Task: estimate the PBEsol on HSE06 geometries result for a Ca_Y-F_O pair in cubic Y₂O₃ (charge -1, spin 1/2, on the Y site with 6 O at a mean 2.28 Å, about C1 symmetry, nucleus: Y with 6 O at 2.27 to 2.34 Å, 3.83 Å from the atom with the most spin) (remark: hardly checked against measurements for such a metal; the orbital term is left out, and may be large; the isotropic part lacks core polarization).
Answer: A_iso(⁸⁹Y) -31.9 MHz and A_dip(⁸⁹Y) (A∥ = A_iso + 2A_dip) -1.26 MHz